Computed values

Q: What does rVV10 give for C6H3I2NTe3 (space group P-1)?
A: The heat of formation is 0.22 eV atom⁻¹.

Task: estimate the r2SCAN+D3(BJ) result for Ge2O3H2 (space group R-3).
Answer: volume 12.9 A^3/atom

Task: estimate the SevenNet-l3i5 (machine-learned potential) result for Co7Pt3Fe2 (space group No. 12) (remark: without LO-TO splitting).
Answer: top zone-centre optical mode 258 cm-1

Task: estimate the PBEsol+SOC result for IrCo5 (space group P-62m).
Answer: magnetic moment per atom 1.37 μ_B/atom